compound	system	theory	remark	result
free-standing (001) slab of polar orthorhombic (Pca21) ZrO<sub>2</sub> with 6 cation layers	polar axis c, with 1 × (O added as a peroxide) on each face per 27 Å² cell, faces named by its polarization as cut	one-shot HSE06 on r2SCAN+rVV10 orbitals and geometries	not checked against measurements; the film left that phase as it relaxed, and what it became depends on the search; rough, as the bare film leaves this phase	energy change from the bare film (per O added as a peroxide, taking up O2, negative if favorable) 0.078 eV
free-standing (011) slab of polar orthorhombic (Pca21) Hf<sub>0.5</sub>Zr<sub>0.5</sub>O<sub>2</sub> with 8 cation layers	polar axis c, Hf and Zr in alternate planes, with 2 × (F⁻ added on the positive face and O replaced by F on the negative face) per 37 Å² cell, faces named by its polarization as cut	r2SCAN on r2SCAN+rVV10 geometries	not checked against measurements; the film left that phase as it relaxed, and what it became depends on the search; rough, as the bare film leaves this phase	energy change from the bare film (per pair of charges put on the faces, taking up HF and giving off H2O, negative if favorable) -1.765 eV
free-standing (011) slab of polar orthorhombic (Pca21) HfO<sub>2</sub> with 8 cation layers	polarized along c, with Cl⁻ and H⁺ adsorbed on the positive and negative surfaces respectively, each at a coverage of 1 per 37 Å²	PBEsol on r2SCAN+rVV10 geometries	not checked against measurements; rough, as the bare film leaves this phase	energy change from the bare film (per pair of charges put on the faces, taking up HCl, negative if favorable) -1.335 eV